| formula | symmetry | system | theory | result | experiment |
|---|---|---|---|---|---|
| Hf2TiS5Se | Cm, monoclinic | 2D form, layer count 2 | SCAN+rVV10 | CBM depth below vacuum 5.56 eV | - |
| Cd2ZnS3 | Pmn21, orthorhombic | (100) slab, 8.0-Å-thick slab | r²SCAN+D4 | calculated band gap 2.33 eV | - |
| NbWAl10 | P312 | Cd substituting for Al (site 2 of 5), 1 in 40 | PET-OMat-S (machine-learned potential) | substitution energy E_sub 1.39 eV | - |
| zinc-blende BeSe | F-43m | - | HSE06 hybrid DFT | unit-cell parameter a 5.144 Å | a = 5.139 Å (sphalerite, 298 K) |